Q: What does PBEsol give for a Mg3Zn3Ga2(010) slab [Cmcm] (thickness t = 10.2 Å)?
A: The surface energy per unit area is 0.81 J/m^2.